When cluster of 6 Ni atoms on Ag(111) (lowest heaped or upright form) is calculated with r2SCAN+rVV10, the d_min(Ni-Ni) in the cluster is 2.29 Å, the minimum distance to surface Ag atoms is 2.54 Å, the net Bader charge of the cluster is 0.26 e, the net spin magnetisation of the cluster by Hirshfeld partitioning is 5.7 Bohr magnetons and the adhesion energy of the cluster to the support, without cluster relaxation energy (positive = attractive) is 7.44 eV.
We ran PBEsol on cluster of 6 Ni atoms on Rh(111) (lowest flat-lying form) and found that its d_min(Ni-Ni) in the cluster is 2.42 Å, its minimum distance to surface Rh atoms is 2.39 Å, its net Bader charge of the cluster is 0.49 e, its net spin magnetisation of the cluster by Hirshfeld partitioning is 3.6 Bohr magnetons and its adhesion energy of the cluster to the support, without cluster relaxation energy (positive = attractive) is 13.77 eV.
When nickel cluster (n = 2) on a graphene support (lowest flat-lying form) is calculated with r2SCAN+rVV10, the d_min(Ni-Ni) in the cluster is 2.23 Å, the minimum distance to surface C atoms is 2.04 Å, the net Bader charge of the cluster is 0.43 e, the net spin magnetisation of the cluster by Hirshfeld partitioning is 2.0 Bohr magnetons and the adhesion energy of the cluster to the support, without cluster relaxation energy (positive = attractive) is 1.42 eV.
We ran r2SCAN+rVV10 on Ni_3 on TiN(111):O, with O in all sites of the next N layer (lowest flat-lying form) (remark: an idealized termination) and found that its d_min(Ni-Ni) in the cluster is 2.27 Å, its minimum distance to surface O atoms is 1.86 Å, its net Bader charge of the cluster is 1.30 e, its net spin magnetisation of the cluster by Hirshfeld partitioning is 3.6 Bohr magnetons and its adhesion energy of the cluster to the support, without cluster relaxation energy (positive = attractive) is 4.52 eV.
We ran r2SCAN+rVV10 on Ni_2 on single-layer MoS₂ (lowest flat-lying form) and found that its d_min(Ni-Ni) in the cluster is 3.12 Å, its minimum distance to surface S atoms is 2.07 Å, its net Bader charge of the cluster is 0.77 e, its net spin magnetisation of the cluster by Hirshfeld partitioning is 0.0 Bohr magnetons and its adhesion energy of the cluster to the support, without cluster relaxation energy (positive = attractive) is 5.68 eV.
When cluster of 5 Ni atoms on Cu(111) (lowest heaped or upright form) is calculated with r2SCAN+rVV10, the d_min(Ni-Ni) in the cluster is 2.31 Å, the minimum distance to surface Cu atoms is 2.36 Å, the net Bader charge of the cluster is 0.18 e, the net spin magnetisation of the cluster by Hirshfeld partitioning is 4.8 Bohr magnetons and the adhesion energy of the cluster to the support, without cluster relaxation energy (positive = attractive) is 7.99 eV.
We ran r2SCAN+rVV10 on cluster of 5 Ni atoms on Al(111) (lowest flat-lying form) and found that its d_min(Ni-Ni) in the cluster is 2.41 Å, its minimum distance to surface Al atoms is 2.23 Å, its net spin magnetisation of the cluster by Hirshfeld partitioning is 0.0 Bohr magnetons and its adhesion energy of the cluster to the support, without cluster relaxation energy (positive = attractive) is 12.49 eV.
We ran PBEsol on Ni_5 on θ-TaN(0001) terminated by 1 ML NH at the next N sites (lowest heaped or upright form) (remark: an idealized termination) and found that its d_min(Ni-Ni) in the cluster is 2.13 Å, its minimum distance to surface N atoms is 1.89 Å, its net Bader charge of the cluster is 0.81 e, its net spin magnetisation of the cluster by Hirshfeld partitioning is 3.2 Bohr magnetons and its adhesion energy of the cluster to the support, without cluster relaxation energy (positive = attractive) is 4.80 eV.
When Ni_6/W₂N(001), tetragonal β-Mo₂N prototype, unterminated (lowest flat-lying form) is calculated with PBEsol (remark: the surface is metastable, as it has a lower form; the flat form isn't level), the d_min(Ni-Ni) in the cluster is 2.29 Å, the minimum distance to surface N atoms is 1.86 Å, the net Bader charge of the cluster is -1.60 e, the net spin magnetisation of the cluster by Hirshfeld partitioning is 0.0 Bohr magnetons and the adhesion energy of the cluster to the support, without cluster relaxation energy (positive = attractive) is 20.52 eV.
We ran r2SCAN+rVV10 on a 2-atom Ni cluster on bare AlN(10-10) (lowest flat-lying form) and found that its d_min(Ni-Ni) in the cluster is 2.27 Å, its minimum distance to surface N atoms is 1.91 Å, its net Bader charge of the cluster is -0.25 e, its net spin magnetisation of the cluster by Hirshfeld partitioning is 2.0 Bohr magnetons and its adhesion energy of the cluster to the support, without cluster relaxation energy (positive = attractive) is 4.93 eV.
We ran PBEsol on cluster of 4 Ni atoms on Ti(0001) (lowest heaped or upright form) (remark: the program warned about an electronic state; the slab's magnetism may be an artefact) and found that its d_min(Ni-Ni) in the cluster is 2.29 Å, its minimum distance to surface Ti atoms is 2.35 Å, its net spin magnetisation of the cluster by Hirshfeld partitioning is 0.0 Bohr magnetons and its adhesion energy of the cluster to the support, without cluster relaxation energy (positive = attractive) is 11.35 eV.
We ran r2SCAN+rVV10 on Ni5 adsorbed on single-layer 1T-HfS₂ (lowest heaped or upright form) and found that its d_min(Ni-Ni) in the cluster is 2.28 Å, its minimum distance to surface S atoms is 2.08 Å, its net Bader charge of the cluster is 0.75 e, its net spin magnetisation of the cluster by Hirshfeld partitioning is 2.1 Bohr magnetons and its adhesion energy of the cluster to the support, without cluster relaxation energy (positive = attractive) is 8.74 eV.
We ran r2SCAN+rVV10 on a 5-atom Ni cluster on bare α-Al2O3(0001) (lowest heaped or upright form) and found that its d_min(Ni-Ni) in the cluster is 2.27 Å, its minimum distance to surface O atoms is 1.96 Å, its net Bader charge of the cluster is 0.09 e, its net spin magnetisation of the cluster by Hirshfeld partitioning is 5.7 Bohr magnetons and its adhesion energy of the cluster to the support, without cluster relaxation energy (positive = attractive) is 5.77 eV.
We ran r2SCAN+rVV10 on a 2-atom Ni cluster on Mo(110) (lowest flat-lying form) and found that its d_min(Ni-Ni) in the cluster is 2.48 Å, its minimum distance to surface Mo atoms is 2.38 Å, its net Bader charge of the cluster is -0.78 e, its net spin magnetisation of the cluster by Hirshfeld partitioning is 0.0 Bohr magnetons and its adhesion energy of the cluster to the support, without cluster relaxation energy (positive = attractive) is 7.50 eV.